DFT results

r2SCAN gives LaTa2O5N (Pnma, #62) a volume per atom of 13.1 Å3/atom. r2SCAN predicts that Sr3Ca3RhPd2(0001) (P-62m, #189) has a surface energy γ of 0.63 J m-2. r2SCAN gives In20Sn3N24 (P31m, #157) a bulk modulus B0 of 125 GPa. r2SCAN predicts that CsSc3In2Se6 (P-1, #2) has a bulk modulus B0 of 22 GPa. r2SCAN+rVV10 gives CH4S6 (R3, #146) a total magnetic moment per atom of 0.00 μ_B/atom. r2SCAN gives Zr2Cu2Zn15(10-14) (R-3m, #166) a work function of 4.30 eV. r2SCAN gives ScCo4Bi (F-43m) a volume per atom of 14.5 Å3/atom. r2SCAN+rVV10 predicts that Ca2LaAgAsBr5 (P-3m1) has a ΔEf of -1.91 eV/atom. r2SCAN+rVV10 predicts that 4H-InN(21-30) has a surface energy γ of 1.76 J m-2. r2SCAN+rVV10 gives Cs4NbAlAs4 (I222) a total magnetic moment per atom of 0.00 μ_B/atom. r2SCAN+rVV10 gives CdIn35Bi35O (Pm, #6) a shear modulus of 16 GPa and a Young's modulus (Y) of 42 GPa. r2SCAN predicts that BeWO4(110) (Pm-3n, #223) has a VBM depth below vacuum of 8.03 eV.